Relaxed structures from a DFT study of S substituting for Al at the Σ3 (112)[1-10] symmetric tilt grain boundary in L12 Al3Sc

They can include metastable forms and reference structures, such as a clean host or a free molecule. Learned potentials proposed many of the starting structures, and made any amorphous part.

A bicrystal and its third vector (Al179SSc60), relaxed in r2SCAN:
240
Lattice="11.5587 7.0782 -0.0085 -11.5587 7.0782 0.0082 -0.0185 -0.0006 25.579" pbc="T T T"
Sc 0.001 2.247 0.123
Sc 0.002 9.324 0.125
Al -7.165 4.614 0.364
Al -4.391 4.613 0.364
Al 4.394 4.611 0.355
Al 7.167 4.609 0.353
Al -1.48 4.7 0.425
Al 1.483 4.699 0.417
Al -1.482 11.778 0.423
Al 1.485 11.778 0.415
Sc -2.955 2.212 0.863
Sc 2.958 2.212 0.859
Al -5.777 9.197 0.876
Al 5.781 9.198 0.864
Sc -2.956 9.29 0.865
Sc 2.957 9.289 0.855
Al -10.168 7.022 1.833
Al -1.389 7.023 1.836
Al 1.39 7.022 1.825
Al 10.17 7.023 1.822
Al -7.18 6.944 1.871
Al -4.372 6.943 1.872
Al 4.375 6.941 1.859
Al 7.183 6.943 1.857
Al 2.902 4.569 2.746
Al -2.898 11.648 2.747
Al 2.901 11.648 2.742
Sc -5.777 4.562 2.783
Al -2.898 4.573 2.755
Sc 0.002 4.614 2.779
Sc 5.78 4.56 2.773
Sc 0.001 11.691 2.775
Al -1.424 2.221 3.413
Al 1.428 2.221 3.409
Al -1.426 9.299 3.417
Al 1.425 9.297 3.404
Al -7.222 9.281 3.481
Al -4.334 9.279 3.481
Al 4.335 9.278 3.465
Al 7.224 9.279 3.464
Al 5.779 6.959 4.349
Sc 8.673 6.963 4.346
Al 0 14.06 4.344
Sc -8.672 6.965 4.36
Al -5.776 6.965 4.363
Sc -2.883 6.969 4.372
Al 0.001 6.981 4.352
Sc 2.883 6.964 4.354
Al -7.221 4.61 5.23
Al -4.331 4.611 5.236
Al -1.446 4.622 5.23
Al 1.446 4.62 5.221
Al 4.335 4.604 5.226
Al 7.226 4.604 5.221
Al -1.445 11.696 5.219
Al 1.451 11.693 5.209
Al -2.884 2.252 5.984
Sc -0.002 2.258 5.969
Al 2.885 2.252 5.981
Sc -5.772 9.314 6.019
Al -2.879 9.325 6.01
Sc -0.002 9.334 5.969
Al 2.882 9.328 5.977
Sc 5.779 9.312 5.988
Al 7.228 6.949 6.85
Al 4.33 6.944 6.855
Al -10.117 6.966 6.864
Al -7.225 6.954 6.864
Al -4.322 6.959 6.879
Al -1.443 6.97 6.886
Al 1.438 6.964 6.868
Al 10.116 6.966 6.852
Al -0.004 4.616 7.748
Al 5.782 4.582 7.749
Sc -2.895 11.684 7.735
Al 0 11.691 7.726
Sc 2.901 11.684 7.74
Al -5.778 4.587 7.756
Sc -2.897 4.608 7.768
Sc 2.892 4.601 7.76
Al 4.335 9.287 8.449
Al -1.444 2.235 8.468
Al 1.427 2.242 8.463
Al -7.229 9.293 8.479
Al -4.308 9.309 8.534
Al -1.446 9.329 8.511
Al 1.432 9.324 8.463
Al 7.23 9.285 8.455
Sc -5.779 6.945 9.343
Sc 5.783 6.931 9.337
Al 2.903 6.945 9.371
Al 8.656 6.935 9.36
Al -8.658 6.952 9.371
Al -2.908 6.98 9.402
Sc -0.006 6.987 9.415
Sc -0.001 14.062 9.384
Al -1.447 11.752 10.254
Al 1.511 11.771 10.325
Al -1.494 4.659 10.355
Al 1.487 4.687 10.363
Al 4.355 4.648 10.495
Al 7.226 4.628 10.461
Al -7.19 4.655 10.463
Al -4.343 4.667 10.511
Sc -2.893 2.245 10.842
Sc 2.856 2.264 10.833
Sc 2.902 9.346 10.816
Al -0.015 2.338 10.935
Al -5.794 9.312 10.889
Al 5.782 9.319 10.871
Al 0.059 9.421 10.926
Sc -2.803 9.374 11.023
Al -1.57 6.905 11.861
Al -10.024 7.006 11.902
Al -7.228 6.978 11.907
Al -4.355 7.001 11.92
Al 1.562 7.026 11.904
Al 4.349 6.982 11.906
Al 7.202 6.961 11.912
Al 9.986 6.983 11.891
Sc -0.036 11.821 12.824
Sc -0.013 4.823 12.924
Al 4.402 9.547 13.138
Al 7.159 9.528 13.14
Al -1.499 2.349 13.211
Al 1.456 2.362 13.206
Al 1.631 9.432 13.198
Al -7.226 9.534 13.154
Al -4.569 9.556 13.179
S -1.503 9.715 13.26
Sc -2.977 4.866 13.646
Sc 2.927 4.866 13.65
Sc 2.93 11.929 13.65
Al -5.798 4.961 13.653
Al 5.746 4.974 13.682
Sc -2.973 11.88 13.7
Al -10.204 7.11 14.608
Al -1.42 7.058 14.638
Al 1.35 7.131 14.602
Al 10.137 7.092 14.607
Al -4.397 7.224 14.649
Al -7.217 7.207 14.656
Al 4.344 7.221 14.653
Al 7.164 7.2 14.652
Sc -0.084 9.544 15.445
Al -2.92 2.504 15.539
Al 2.861 2.507 15.536
Sc -0.027 2.44 15.566
Sc -5.831 9.595 15.59
Al -2.982 9.585 15.558
Al 2.878 9.591 15.553
Sc 5.768 9.595 15.564
Al -1.456 4.834 16.213
Al 1.381 4.86 16.189
Al 1.374 11.908 16.195
Al -7.251 4.87 16.265
Al -4.364 4.878 16.262
Al 4.293 4.88 16.265
Al 7.177 4.876 16.277
Al -1.488 11.922 16.266
Al -0.035 0.078 17.137
Sc -8.712 7.178 17.139
Al -5.812 7.191 17.15
Sc -2.908 7.198 17.124
Al -0.033 7.19 17.126
Sc 2.846 7.19 17.139
Al 5.745 7.194 17.142
Sc 8.641 7.192 17.143
Al 1.408 2.448 18.01
Al -1.472 2.45 18.018
Al -7.266 9.543 18.031
Al -4.368 9.549 18.029
Al -1.467 9.533 18.001
Al 1.398 9.538 17.973
Al 4.302 9.544 18.011
Al 7.197 9.546 18.014
Sc -5.81 4.839 18.789
Al -2.913 4.827 18.771
Sc -0.031 4.821 18.758
Al 2.846 4.824 18.77
Sc 5.739 4.842 18.79
Al -2.918 11.901 18.782
Sc -0.032 11.894 18.77
Al 2.848 11.897 18.764
Al -7.266 7.2 19.647
Al -4.359 7.205 19.644
Al 1.402 7.195 19.642
Al 4.289 7.206 19.64
Al 7.195 7.204 19.644
Al -10.152 7.189 19.656
Al -1.474 7.195 19.65
Al 10.085 7.19 19.653
Al -0.034 2.461 20.529
Sc 2.858 2.468 20.548
Al -0.037 9.536 20.517
Sc 2.856 9.548 20.539
Al -5.815 9.565 20.546
Al 5.745 9.567 20.537
Sc -2.926 2.471 20.553
Sc -2.927 9.548 20.562
Al -1.467 4.835 21.263
Al 1.397 4.835 21.256
Al -7.263 4.858 21.256
Al -4.364 4.86 21.256
Al 4.293 4.859 21.252
Al 7.19 4.856 21.254
Al -1.468 11.912 21.266
Al 1.399 11.909 21.256
Sc -5.813 7.208 22.124
Sc 5.743 7.207 22.116
Sc -0.034 0.095 22.185
Al -8.69 7.2 22.171
Al -2.937 7.2 22.171
Sc -0.035 7.177 22.178
Al 2.866 7.202 22.161
Al 8.621 7.201 22.163
Al -1.53 2.382 23.159
Al 1.459 2.382 23.152
Al -1.528 9.46 23.16
Al 1.462 9.459 23.152
Al -7.235 9.494 23.273
Al -4.396 9.494 23.278
Al 4.327 9.496 23.254
Al 7.163 9.494 23.262
Sc -2.919 4.8 23.634
Sc 2.847 4.801 23.627
Sc -2.919 11.879 23.634
Sc 2.848 11.879 23.626
Al -0.035 4.733 23.723
Al -5.816 4.832 23.675
Al 5.743 4.833 23.668
Al -0.036 11.809 23.726
Al -10.035 7.123 24.696
Al -1.594 7.122 24.695
Al 1.524 7.122 24.688
Al 9.965 7.122 24.686
Al -7.244 7.166 24.698
Al -4.385 7.167 24.699
Al 4.315 7.169 24.687
Al 7.175 7.166 24.687
